r2SCAN predicts that LiTaIrIn (F-43m) has a harmonic average of the effective mass of holes over crystal directions of 0.339 m0.